DFT results

r2SCAN run on Si25C23 in P3m1, (0001) surface (remark: may be polar) finished: surface energy γ = 3.0 J m-2
r2SCAN run on monoclinic Sn7OsSi16O48(100) in P2 finished: surface energy γ = 1.3 J m-2
r2SCAN+U run on double perovskite Sr2CoNbO6(211) in Fm-3m, no spin finished: surface energy γ = 1.7 J m-2
r2SCAN run on Cd3ZnO4 in Pmn21, (001) surface finished: surface energy γ = 0.8 J m-2
r2SCAN run on orthorhombic nickel platinum silicide NiPtSi2(102) in Pmc21, no spin finished: surface energy γ = 1.6 J m-2
r2SCAN run on ScP2O2N3 in P21/c, (111) surface finished: surface energy γ = 1.5 J m-2
r2SCAN run on monoclinic cadmium aluminum tin oxide CdAl12Sn5O24(010) in Pm finished: surface energy γ = 1.0 J m-2
r2SCAN run on orthorhombic intermetallic Sc2Os(102) in Pnma finished: surface energy γ = 1.4 J m-2